DFT results

Bi2O2Se (bismuth oxyselenide) (I4/mmm, #139), (103) facet
functional: r2SCAN+rVV10
surface energy: 0.7 J/m2

BTaW(041) (Cmcm, #63)
functional: r²SCAN
work function: 5.1 eV

SSe2Zn3 (Cc, #9)
functional: AMSET without the carriers' screening of phonons (r2SCAN's bands fitted to HSE06's, with spin-orbit coupling)
share of polar phonons in the pure crystal's scattering of holes at 900 K: 94 %
ratio of the best axis's peak power factor with holes at 900 K by AMSET to the worst axis's at that doping: 1.2
peak power factor with holes at 900 K by AMSET along the best axis: 15.3 μW/(cm K²)
conductivity with 10¹⁹ holes per cm³ at 900 K by AMSET: 11 S/cm
mobility with 10¹⁹ holes per cm³ at 900 K by AMSET: 7 cm²/(V s)

BaCuSe3Y (Cmcm, #63)
functional: r²SCAN
volume: 26 Å³/atom

BaSr2O3 (P-3m1)
functional: PBE0
calculated band gap: 4.9 eV

BiMg2Na3O6 (C2/m, #12)
functional: r2SCAN+rVV10
net moment: 0.0 μB/atom

CaGa2Mg2Sn2 (Immm, #71)
functional: r²SCAN
shear modulus: 24 GPa
Young's modulus: 62 GPa

BaBi4Mg5(10-12) (P-3m1, #164)
functional: r2SCAN+rVV10
surface energy: 0.5 J/m2

CCoHo2 (P2_1/m, #11)
functional: r²SCAN
energy of formation: -0.2 eV/atom

Ti3AlC2 (titanium aluminium carbide 312) (P6_3/mmc, #194)
functional: r²SCAN
resistivity at 300 K of a square wire 8 nm wide in r2SCAN: 23.9 μΩ cm

In2STe2 (Cc, #9)
functional: DD-r2SCANH with spin-orbit coupling
calculated band gap: 2.1 eV

HfZr2N (C2221)
functional: r²SCAN
energy of formation: -1.0 eV/atom